DFT results

Within DFT (PBE), Ga2AlNP2 (Imm2, no. 44) (pressure: 5 GPa) is found to have a lattice constant a of 3.599 Å, a lattice constant b of 3.652 Å, a lattice constant c of 14.93 Å, a density of 4.102 g/cm³, a mean distance to the nearest neighbour of 2.150 Å and a shortest distance from P to its first shell of neighbours of 2.284 Å.

Within DFT (PBEsol), Fe4RhCo3 (P4/mmm, no. 123) is found to have a lattice constant a of 4.014 Å, a lattice constant c of 5.728 Å, a density of 9.051 g/cm³, a mean distance to the nearest neighbour of 2.449 Å, a shortest distance from Fe to its first shell of neighbours of 2.431 Å and a longest distance from Fe to its first shell of neighbours of 2.983 Å.